First-principles data

HfO2 (amorphous, 6.7 surface F per nm²), surface Hf atom (bonded to 5 O and F, and to F of the adsorbate; 3.4 Å below the adsorbate-free surface's top heavy atom) beside intact adsorbed CHF3, surface coverage 0.84 nm⁻² / r2SCAN+rVV10 (remark: one small patch, and a learned potential made the glass; the surface is metastable, as it has a lower form) / shortest Hf–O bond: 1.95 Å / largest bond length d(Hf–O): 2.49 Å / d_Hf-F: 2.08 Å / Hf–F(ads) bond length: 2.52 Å